Eu3SnZnTe5 in R3m, at 1 GPa by r2SCAN -> volume 32 Å³/atom